Simulation summary

When Mn2Ge (Pnma) is calculated with r2SCAN, the plasma frequency is 2.75 eV, the vF,rms is 2.64 ×10⁵ m/s, the resistivity–mean free path product (ρλ) is 18.5 ×10⁻¹⁶ Ω m², the minimum plasma frequency is 2.35 eV, the ħω_p (max) is 3.31 eV and the ρ0λ along the best axis is 12.9 ×10⁻¹⁶ Ω m².
When Ta4Li2O11 (R-3c) is calculated with r2SCAN, the band gap pressure coefficient is 16.7 meV/GPa, the calculated band-gap deformation potential dE_g/d ln V is -2.84 eV, the calculated change in the smallest direct energy gap per unit volumetric strain is -2.93 eV and the incompressibility K is 170 GPa.